Simulation summary

aluminum nitride, Al vacancy adjacent to O substituting for N, charge 0, spin 1, about Cs symmetry, nucleus: Al with 4 N at 1.83 to 1.92 Å, 4.54 Å from the atom with the most spin by hybrid DFT (HSE06) -> quadrupole coupling constant C_Q(²⁷Al) -6.11 MHz, electric field gradient asymmetry parameter 0.32, integrated spin magnetization in the atom's Voronoi volume 0.002 electrons, spin-up minus spin-down s occupation in the atom's PAW sphere -0.001 electrons, p contribution to the site's PAW-sphere spin magnetisation -0.001 electrons, integrated d spin density inside the atomic PAW sphere 0.002 electrons
theta-alumina, oxygen–aluminum divacancy, charge +1, spin 1, on the Al site with 4 O at a mean 1.77 Å and the O site with 3 Al at a mean 1.83 Å, about C1 symmetry, nucleus: Al with 6 O at 1.82 to 1.95 Å, part of the defect, 3.57 Å from the atom with the most spin by hybrid DFT (HSE06) -> quadrupole coupling constant C_Q(²⁷Al) 5.96 MHz, electric field gradient asymmetry parameter 0.51, integrated spin magnetization in the atom's Voronoi volume -0.009 electrons, spin-up minus spin-down s occupation in the atom's PAW sphere -0.003 electrons, p contribution to the site's PAW-sphere spin magnetisation -0.004 electrons, integrated d spin density inside the atomic PAW sphere -0.002 electrons